According to r2SCAN+rVV10, an orthorhombic (Pca2_1) ZrO₂(111) ferroelectric capacitor with Co(0001) electrodes at zero bias (6 cation planes thick, hcp Co strained to fit the film, abrupt single-domain model, polarization counted from cubic fluorite) (remark: not checked against measurements; an electrode reconstructed) has a mid-film out-of-plane polarization as a fraction of the bulk value of 101 %.